DFT results

Ni2PdCu3Fe6 (P4/mmm), (001) in-plane biaxial strain of -2.25% by DFT-PBEsol → net magnetization 1.42 μ_B/atom
Sc2CoGa (P4/mmm) by r2SCAN+SOC → net magnetization 0.20 μ_B/atom
Fe3Co2 (P-3m1) by DFT-r2SCAN → net magnetization 2.36 μ_B/atom
Mn5B2 (C2/c), +2% uniaxial strain along [010] by DFT-HSE06 (remark: doubtful: the result may owe much to the strain of another method's geometry) → net magnetization 2.12 μ_B/atom
V3Ti2N5 (P-6m2) by N12-SX → net magnetization 0.20 μ_B/atom
Cr2Te2ClI (Pmm2), on the lattice of Cr2Se2ClI by r2SCAN+rVV10 → net magnetization 1.02 μ_B/atom
CeSF (P4/nmm) by DFT-HSE06 → net magnetization 0.33 μ_B/atom
Cu2AgNi2 (I4mm) by SCAN+rVV10 → net magnetization 0.26 μ_B/atom
CrPd2Ag6 (C2/m) by MS-PBEl → net magnetization 0.45 μ_B/atom
C6H16CoN10O8 (P-1) by r2SCAN+rVV10 → net magnetization 0.07 μ_B/atom
Pd5VSi (P4/mmm), lattice fixed to that of TiPd5Si by LDA+SOC → net magnetization 0.19 μ_B/atom
AuNi2Mn2 (P4/mbm) by OFR2 → net magnetization 1.58 μ_B/atom
IrCo (P3m1) by DFT-HSE06 → net magnetization 1.20 μ_B/atom
Ni8Nb (I4/mmm) by BEEF-vdW → net magnetization 0.10 μ_B/atom
In2MoNaF6 (P4/mmm), P4/mmm chemical order, 33% hetero-pairs by DFT-r2SCAN → net magnetization 0.30 μ_B/atom
NiCrCaAs2 (I-4m2), parallel spin alignment by DFT (LDA) → net magnetization 0.21 μ_B/atom
IrFe2 (C2/m) by v2-sregTM → net magnetization 1.72 μ_B/atom
K2NaFeBr6 (Fm-3m) by DFT-r2SCAN (remark: not the ground state) → net magnetization 0.50 μ_B/atom
Ni15CoFe4 (P4/mmm) by DFT-PBEsol → net magnetization 1.13 μ_B/atom
HfTi2VO8 (C222) by SCAN → net magnetization 0.08 μ_B/atom
Cu2GaVS4 (I-4) by DFT-r2SCAN → net magnetization 0.25 μ_B/atom
ordered RuCo4In2.5Ga0.5 (I4/mmm) by DFT-PBEsol → net magnetization 0.51 μ_B/atom
Ga2ZnIr2Co2Fe (P4mm) by r2SCAN+SOC → net magnetization 0.65 μ_B/atom
GaMn2S4 (Fd-3m) by DFT-r2SCAN (remark: not the ground state) → net magnetization 1.28 μ_B/atom
CrTi4N4 (I4/m) by r2SCAN+rVV10 → net magnetization 0.14 μ_B/atom
Co2PdFe4 (I4mm), -0.8% biaxial strain in the (110) plane by DFT-r2SCAN → net magnetization 2.18 μ_B/atom
Cr2VTiN4 (Pm) by DFT-HSE06 (remark: doubtful) → net magnetization 0.47 μ_B/atom
NiCN2 (P6_3/mmc), lattice fixed to that of PbCN2 by mBEEF → net magnetization 0.50 μ_B/atom
Cu5NiRh4 (P3m1), (0001) in-plane biaxial strain of -1% by DFT-r2SCAN → net magnetization 0.15 μ_B/atom
VHf2Te6 (C2/m) by rev-vdW-DF2 → net magnetization 0.17 μ_B/atom
Al2CoPt2 (I4/mmm) by r2SCAN+rVV10 → net magnetization 0.38 μ_B/atom
AlPtCoTi (F-43m), [001] axis strained uniaxially by -1.2% by DFT-PBEsol → net magnetization 0.39 μ_B/atom